DFT results

Task: estimate the ωB97M-V//r2SCAN+rVV10 result for the reaction Zr(CH3)* + 3 F* → Zr vacancy + ZrF3(CH3)(g) at a top Zr atom (originally bonded to 6 F) on β-ZrF4 (100) facet (1.54 nm² supercell) (remark: not checked against measurements).
Answer: energy change on desorption of the etch product 3.46 eV

Q: What does rev-vdW-DF2//r2SCAN+rVV10 give for the reaction Hf(NMe3)2* + 4 Cl* → Hf vacancy + HfCl4(NMe3)2(g) at a top Hf atom (originally bonded to 4 O and 3 Cl) on chlorinated monoclinic HfO2(-111), with 9.2 Cl per nm² (1.31 nm² cell) (remark: not checked against measurements; a state may be metastable; includes the strain of a crowded layer; may include a rearrangement of the surface)?
A: The energy change on desorption of the etch product is 1.37 eV.

Q: What does rev-vdW-DF2//r2SCAN+rVV10 give for the reaction LaI3* → La vacancy + LaI3(g) at a top La atom (originally bonded to 9 F) on LaF3(0001) (1.33 nm² supercell) (remark: not checked against measurements)?
A: The energy change on desorption of the etch product is 5.92 eV.

Task: estimate the HSE06-D3(BJ)//r2SCAN+rVV10 result for the reaction Sc(C2H5)* + 2 F* → Sc vacancy + ScF2(C2H5)(g) at a top Sc atom (originally bonded to 5 F) on fivefold site of ScF3(100) (1.62 nm² supercell) (remark: not checked against measurements; the vacancy's form may be peculiar to r2SCAN+rVV10).
Answer: energy change on desorption of the etch product 5.44 eV

Task: estimate the RPBE//r2SCAN+rVV10 result for the reaction Ni(CH3COO)2* + 2 H* (on O) → Ni vacancy holding 2 H + Ni(CH3COO)2(g) at a top Ni atom (originally bonded to 5 O) on unpassivated NiO(100) surface (1.38 nm² supercell) (remark: not checked against measurements; a structure isn't fully relaxed; another spin state is close in energy).
Answer: energy change on desorption of the etch product 0.56 eV

Q: What does ωB97M-V//r2SCAN+rVV10 give for the reaction ZrBr3* + F* → Zr vacancy + ZrFBr3(g) at a top Zr atom (originally bonded to already come out onto the surface, 6.4 Å from its site, and has 6 F) on fluorinated m-ZrO2(-111), F areal density 18.0 × 10¹⁴ cm⁻² (1.33 nm² supercell with the surface rebuilt) (remark: not checked against measurements; a state may be metastable; the surface has many rebuilt forms, and lower ones may exist; the surface is metastable, as it has a lower form)?
A: The energy change on desorption of the etch product is 2.42 eV.

Q: What does r2SCAN+rVV10 give for the reaction Ni(PMe3)* + 2 Cl* → NiCl2(PMe3)(g) at the added Ni atom (originally bonded to 4 Cl) on NiCl2 (10-14) with one NiCl2 unit added (1.44 nm² supercell) (remark: not checked against measurements; a structure isn't fully relaxed; another spin state is close in energy)?
A: The energy change on desorption of the etch product is 2.08 eV.

Q: What does RPBE//r2SCAN+rVV10 give for the reaction Hf(py)* + 4 F* → Hf vacancy + HfF4(py)(g) (py = pyridine) at a top Hf atom (originally bonded to 6 F) on amorphous-phase HfF4 (1.39 nm² supercell) (remark: not checked against measurements; one site of one small amorphous model)?
A: The energy change on desorption of the etch product is 0.77 eV.

Task: estimate the HSE06-D3(BJ)//r2SCAN+rVV10 result for the reaction Ga(acac)3* → Ga vacancy + Ga(acac)3(g) at a top Ga atom (originally bonded to 3 F and 2 O) on fluorinated β-Ga2O3(010) with 11.6 F/nm² (1.37 nm² supercell) (remark: not checked against measurements; a state may be metastable; crowded by its periodic images; the surface is metastable, as it has a lower form).
Answer: energy change on desorption of the etch product 4.01 eV

Task: estimate the rev-vdW-DF2//r2SCAN+rVV10 result for the reaction Al(acac)3* + 3 H* (on O) → Al vacancy holding 3 H + Al(acac)3(g) at a top Al atom (originally bonded to 3 O) on adsorbate-free amorphous Al2O3 (1.11 nm² supercell) (remark: not checked against measurements; crowded by its periodic images; one patch of a glass that a learned potential made).
Answer: energy change on desorption of the etch product 2.19 eV

Q: What does r2SCAN+rVV10 give for the reaction Zn(N2H4)2* + 2 F* → Zn vacancy + ZnF2(N2H4)2(g) at a top Zn atom (originally bonded to 4 F and 1 O) on fluorinated w-ZnO(10-10) (11.9 F/nm²) (1.34 nm² supercell) (remark: not checked against measurements; a state may be metastable; the surface is metastable, as it has a lower form)?
A: The energy change on desorption of the etch product is 3.74 eV.

Task: estimate the RPBE//r2SCAN+rVV10 result for the reaction Li(CO)2* + F* → Li vacancy + LiF(CO)2(g) at a top Li atom (originally bonded to 5 F) on LiF(100) (1.18 nm² supercell) (remark: not checked against measurements; a state may be metastable).
Answer: energy change on desorption of the etch product 1.04 eV

Q: What does r2SCAN+rVV10 give for the reaction Ga(CH3)2* + F* → GaF(CH3)2(g) at the added Ga atom (originally bonded to 6 F) on GaF3(01-12) with one added GaF3 unit (2.01 nm² cell) (remark: not checked against measurements; a state may be metastable)?
A: The energy change on desorption of the etch product is 2.73 eV.

Task: estimate the r2SCAN+rVV10 result for the reaction Zn(N2H4)2* + 2 Cl* → Zn vacancy + ZnCl2(N2H4)2(g) at a top Zn atom (originally bonded to 4 Cl) on ZnCl2(100) (δ polymorph) (1.82 nm² supercell) (remark: not checked against measurements).
Answer: energy change on desorption of the etch product 2.76 eV

Task: estimate the rev-vdW-DF2//r2SCAN+rVV10 result for the reaction Hf(CH3)4* → Hf vacancy + Hf(CH3)4(g) at a top Hf atom (originally bonded to 6 F) on amorphous-phase HfOF2 (1.39 nm² supercell) (remark: not checked against measurements; one site of one small amorphous model).
Answer: energy change on desorption of the etch product 1.83 eV

Task: estimate the RPBE//r2SCAN+rVV10 result for the reaction Y(NMe2)3* → Y vacancy + Y(NMe2)3(g) at a top Y atom (originally bonded to 8 F) on YF3(010) (1.66 nm² supercell) (remark: not checked against measurements; a state may be metastable).
Answer: energy change on desorption of the etch product -0.01 eV